When C7H5IO2 [P21] is calculated with r²SCAN+rVV10, the direction-averaged hole mass mh (harmonic mean) is 1.837 m₀.
We ran r²SCAN-L on AuScP₂Se₆ [No. 163] and found that its direction-averaged hole mass mh (harmonic mean) is 1.079 m₀.
When PtNa₂C₆N₆ [No. 162] (+1.5% (0001) biaxial strain) is calculated with r2SCAN (remark: doubtful), the direction-averaged hole mass mh (harmonic mean) is 4.061 m₀.
We ran TASK on Hg₃Mg₂Te₅ [No. 119] and found that its direction-averaged hole mass mh (harmonic mean) is 0.247 m₀ and its median optical transition energy is 4.080 eV.